Compound	Symmetry	Theory	Result
hexagonal Nb4C2SnS	No. 187	PBEsol	elastic modulus C33 307.6 GPa; elastic modulus C44 112.2 GPa; Poisson's ratio from the Hill-averaged bulk and shear moduli 0.281; vL (polycrystal) 6.414 km s⁻¹; S-wave velocity of the polycrystalline material 3.540 km s⁻¹; Debye temperature derived from elastic moduli 481.9 K
hexagonal La2AgCuSi2	No. 187	PBEsol	elastic modulus C33 97.43 GPa; elastic modulus C44 47.83 GPa; isotropically averaged Drude plasma energy 2.327 eV; ωp (basal plane) 2.781 eV; orientation-averaged ρλ product 41.12 10⁻¹⁶ Ω m²; basal-plane ρλ 30.01 10⁻¹⁶ Ω m²
Ti3TaIn2C2	P3m1	PBEsol	elastic modulus C33 267.6 GPa; elastic modulus C44 103.3 GPa; Poisson's ratio from the Hill-averaged bulk and shear moduli 0.218; vL (polycrystal) 6.010 km s⁻¹; S-wave velocity of the polycrystalline material 3.610 km s⁻¹; Debye temperature derived from elastic moduli 484.6 K
hexagonal BaCdOSe	No. 186	PBEsol	elastic modulus C33 59.03 GPa; elastic modulus C44 22.59 GPa; Poisson's ratio from the Hill-averaged bulk and shear moduli 0.321; vL (polycrystal) 3.684 km s⁻¹; S-wave velocity of the polycrystalline material 1.892 km s⁻¹; Debye temperature derived from elastic moduli 216.7 K
tetragonal V3ZnCu	No. 107	PBEsol	elastic modulus C33 238.0 GPa; elastic modulus C44 50.95 GPa; isotropically averaged Drude plasma energy 3.639 eV; ωp (basal plane) 3.645 eV; intraband plasma frequency ωp (E ∥ c) 3.628 eV; orientation-averaged ρλ product 11.38 10⁻¹⁶ Ω m²
ZrGeO4	I41/amd	PBEsol	elastic modulus C33 435.8 GPa; elastic modulus C44 86.15 GPa; highest Gamma-point phonon wavenumber of the calculated cell 883.2 cm-1; Poisson's ratio from the Hill-averaged bulk and shear moduli 0.319; vL (polycrystal) 7.696 km s⁻¹; S-wave velocity of the polycrystalline material 3.968 km s⁻¹
Hf3Ru2Cu	P4/mmm	PBEsol	elastic modulus C33 264.0 GPa; elastic modulus C44 79.21 GPa; isotropically averaged Drude plasma energy 4.079 eV; ωp (basal plane) 4.425 eV; intraband plasma frequency ωp (E ∥ c) 3.280 eV; orientation-averaged ρλ product 14.82 10⁻¹⁶ Ω m²
YTiB4	P6/mmm	HSE06	elastic modulus C33 435.0 GPa; elastic modulus C44 220.6 GPa; Poisson's ratio from the Hill-averaged bulk and shear moduli 0.108; vL (polycrystal) 10.21 km s⁻¹; S-wave velocity of the polycrystalline material 6.771 km s⁻¹; Debye temperature derived from elastic moduli 1022 K
trigonal MgYAlSi2	No. 156	HSE06	elastic modulus C33 131.9 GPa; elastic modulus C44 57.98 GPa; Poisson's ratio from the Hill-averaged bulk and shear moduli 0.213; vL (polycrystal) 6.845 km s⁻¹; S-wave velocity of the polycrystalline material 4.131 km s⁻¹; Debye temperature derived from elastic moduli 491.4 K
TaNbW6	P4/mmm	HSE06	elastic modulus C33 507.0 GPa; elastic modulus C44 110.8 GPa; Poisson's ratio from the Hill-averaged bulk and shear moduli 0.310; vL (polycrystal) 5.153 km s⁻¹; S-wave velocity of the polycrystalline material 2.702 km s⁻¹; Debye temperature derived from elastic moduli 355.5 K
tetragonal BaAgSn	No. 129	PBEsol	elastic modulus C33 56.71 GPa; elastic modulus C44 12.62 GPa; isotropically averaged Drude plasma energy 3.191 eV; ωp (basal plane) 3.838 eV; intraband plasma frequency ωp (E ∥ c) 1.044 eV; orientation-averaged ρλ product 21.37 10⁻¹⁶ Ω m²
trigonal HfPd2P2	No. 164	PBEsol	elastic modulus C33 216.7 GPa; elastic modulus C44 70.46 GPa; isotropically averaged Drude plasma energy 5.877 eV; ωp (basal plane) 5.729 eV; intraband plasma frequency ωp (E ∥ c) 6.163 eV; orientation-averaged ρλ product 8.784 10⁻¹⁶ Ω m²
hexagonal LiSr2CuSb2	No. 187	PBEsol	elastic modulus C33 58.54 GPa; elastic modulus C44 32.56 GPa; Poisson's ratio from the Hill-averaged bulk and shear moduli 0.200; vL (polycrystal) 4.144 km s⁻¹; S-wave velocity of the polycrystalline material 2.538 km s⁻¹; Debye temperature derived from elastic moduli 281.4 K
Ba2ZrSnO6	P4/mmm	PBEsol	elastic modulus C33 308.4 GPa; elastic modulus C44 88.88 GPa; Poisson's ratio from the Hill-averaged bulk and shear moduli 0.245; vL (polycrystal) 6.530 km s⁻¹; S-wave velocity of the polycrystalline material 3.793 km s⁻¹; Debye temperature derived from elastic moduli 515.9 K
tetragonal Ca2HgNAs	No. 123	HSE06	elastic modulus C33 138.7 GPa; elastic modulus C44 42.23 GPa; Poisson's ratio from the Hill-averaged bulk and shear moduli 0.242; vL (polycrystal) 4.625 km s⁻¹; S-wave velocity of the polycrystalline material 2.698 km s⁻¹; Debye temperature derived from elastic moduli 326.2 K
rhombohedral Mg2NiAg3	No. 166	PBEsol	elastic modulus C33 148.2 GPa; elastic modulus C44 30.11 GPa; Poisson's ratio from the Hill-averaged bulk and shear moduli 0.337; vL (polycrystal) 4.515 km s⁻¹; S-wave velocity of the polycrystalline material 2.238 km s⁻¹; Debye temperature derived from elastic moduli 289.6 K